SevenNet-0 (machine-learned potential) run on Co2NiPdGeSi3 (space group Pm), 2 + 2 superlattice finished: formation energy = -0.51 eV atom⁻¹
PBE run on Sc2ZrAs2SeS (space group Pmm2), 2 + 2 superlattice finished: average volume per atom = 22.2 A^3/atom
PBE+D3(BJ) run on BiSbTe₃, 2D slab, two layers, turned 180°, Te over Te finished: interlayer binding energy of the bilayer = 0.232 J/m^2
PBE+D3(BJ) run on MoSe2, sheet finished: formation energy = -0.57 eV atom⁻¹
r²SCAN run on AsGeMgP (space group I2₁2₁2₁), 1 + 1 superlattice finished: CBM effective mass = 0.40 m₀
PBE run on intermetallic ScNbRu₂ (space group Fm3̄m) finished: average DOS within approximately ±0.4 eV of the Fermi level = 0.292 states/eV per atom
PBE run on TaP2 (space group C2/m) finished: average volume per atom = 16.1 A^3/atom
PBE run on cobalt monoboride (space group Cmcm) finished: formation energy = -0.38 eV atom⁻¹
PBEsol run on Li₄Ag₂BiSb (lithium silver bismuth antimonide) (space group P4̄m2), 1 + 1 superlattice finished: formation energy = -0.42 eV atom⁻¹
PBEsol run on GeNi₂Pt₂Si₃ (space group Pm) finished: formation energy = -0.61 eV atom⁻¹
PBEsol+D3(BJ) run on Sn2SiGeC4 (space group P3m1), 2 + 2 superlattice finished: harmonic mean of the directional hole effective masses = 0.400 m₀
LDA run on PtClBr, sheet, two layers, turned 180°, Br over Pt (remark: doubtful) finished: work function Φ = 5.51 eV
PET-OMAD-S (machine-learned potential) run on intermetallic BaGa₄ (space group I4/mmm) finished: formation energy = -0.46 eV atom⁻¹
SevenNet-l3i5 (machine-learned potential) run on intermetallic FeMoCo₃Pt₃ (space group Pmm2), 2 + 2 superlattice finished: formation energy = -0.15 eV atom⁻¹
PBE run on InAlPAs (space group Pm) finished: harmonic mean of the directional hole effective masses = 0.161 m₀
PBEsol run on GePbSiSn (space group Pm), 1 + 1 superlattice finished: average DOS within approximately ±0.4 eV of the Fermi level = 0.212 states/eV per atom
HSE06 run on PtSSe, sheet, two layers, turned 180°, Se over S finished: computed band gap E_g = 1.62 eV
PBE run on BiCuMn₂NiSb (space group P4̄m2), 2 + 2 superlattice finished: magnetization M = 1.46 μB/atom
PBE+D3(BJ) run on SrCaH₄ (strontium calcium hydride) (space group P4/nmm), 2 + 2 superlattice finished: bulk modulus K = 41 GPa
LDA run on Co₂GeRu₂SiZn₂ (space group P4̄m2), 2 + 2 superlattice (remark: doubtful: it includes the strain energy of another functional's geometry) finished: formation energy = -0.28 eV atom⁻¹
PBEsol run on TaSnC₂ (tantalum tin carbide) (space group P3m1), 4 + 4 superlattice finished: average DOS within approximately ±0.4 eV of the Fermi level = 0.251 states/eV per atom
optB88-vdW run on calcium chloride, 2D slab, two layers, parallel, Cl over Cl finished: interlayer binding energy of the bilayer = 0.151 J/m^2
LDA run on BiSbSeTe₂, 2D slab, two layers, turned 180°, Te over Te finished: computed smallest direct gap = 0.477 eV
optB88-vdW run on BiSSbTe₂, 2D slab, two layers, turned 180°, Te over Te (remark: doubtful) finished: valence band maximum below the vacuum level = 5.16 eV